Simulation summary

CCC(C)CCHCO* → CHCC(C)CC* + CO* on Ru(10-11) was studied in r²SCAN+rVV10//rev-vdW-DF2 (remark: not checked against measurements), where its reaction energy at infinite separation of the adsorbed species equals -0.66 eV.

SiHF2* → SiF2* + H* on Ir(211) was studied in rev-vdW-DF2 (remark: not checked against measurements), where its reaction energy at infinite separation of the adsorbed species equals -1.35 eV.

Within r²SCAN+rVV10, the etch step *RhCl2 + *Cl → RhCl3(g) (the Rh is an adatom, and takes Cl from the terrace) on Rh(111) with 4.0 Cl per nm² on its terrace (0.99 nm² cell) (remark: not checked against measurements; r2SCAN+rVV10's magnetism here may be an artefact) is found to have a ΔEr for forming the adsorbed products, before they desorb of 0.26 eV.

Within PBE0-D3(BJ) on r²SCAN+rVV10 geometries, the reaction Si-CH3 + NH3 → Si-NH2 + CH4 of one molecule with one Si-CH3 bond in Si22C22O33H66 supercell representing low-k OSG (SiCOH) with one terminal methyl per Si (one site picked for a low-lying TS, d(Si–C) = 1.84 Å, attacked Si bound to 3 O + 1 C, leaving C to 3 H + 1 Si, ∠Si–C–X = 110°, 111°, 113°) (remark: the same calculation in r2SCAN+rVV10 missed its lab check on reaction energies; the glass is a bond-switching model) is found to have an E_products − E_reactants (free molecule and empty glass as reactants, byproduct removed to the gas phase) of -0.67 eV.

cyclo[CH2CH2CH2CH2CHCH]* → cyclo[CH2CH2CH2CHCHCH]* + H* on Ru/Si-terminated CsCl-type RuSi(110) was studied in RPBE//rev-vdW-DF2 (remark: not checked against measurements), where its reaction energy at infinite separation of the adsorbed species equals 0.55 eV.

The etch step (*Si)SiCl3 + HCl(g) → *SiH + SiCl4(g) (HCl breaking the last Si-Si back bond; once the site has reacted with 2 HCl) on Si(100)-(2×1), with one Cl on each dimer atom (1.18 nm² cell) was studied in rev-vdW-DF2//r²SCAN+rVV10 (remark: not checked against measurements; includes the strain of a crowded layer; other bonds change too), where its net reaction energy including product desorption, relative to the separated reactants equals -1.44 eV, its reaction energy before product desorption, relative to the separated reactants equals -1.82 eV and its product desorption energy equals 0.38 eV.

Within r²SCAN+rVV10, the reaction [C2H2N3]* + MoO2Cl2 → Cl* + [C2H2N3]MoO2Cl* at a full inhibitor layer of 1,2,4-triazole (bound by triazole → C2H2N3* + ½ H2; 5.6 per nm²), less one molecule per cell, on bare TiN(100) surface (1.78 nm² supercell) (remark: not checked against measurements; in the adsorbed product the ligand only bridges to the surface) is found to have a reaction energy with the products still adsorbed, referenced to the separated reactants of -2.61 eV.

the reaction CH2CCH* → CHCCH* + H* on W(110) was studied in RPBE//rev-vdW-DF2 (remark: not checked against measurements), where its reaction energy at infinite separation of the adsorbed species equals -0.09 eV.